Compound  Symmetry  System  Theory  Remark  Result
trigonal MnFeNi  P3m1  (11-20) surface plane, 3.7 Å film  DFT (PBE)  doubtful: it includes the strain energy of another functional's geometry  surface energy γ 2.8 J/m^2
tetragonal TiHfCN  I-4m2  Mo(Ti), 1 in 8  r²SCAN+rVV10  doubtful: it includes the strain energy of another functional's geometry  ΔE_sub 2.5 eV
trigonal Cu2Al3  P-3m1  (0001) surface plane, 20.2 Å film  DFT (PBE)  -  electronic density of states near the Fermi level (within about 0.2 eV) 0.314 states/eV per atom
tetragonal Ba4Sr  I4/m  (100) surface plane, 5.4 Å film  PET-MAD-S 1.6 (machine-learned potential)  -  surface energy γ 0.3 J/m^2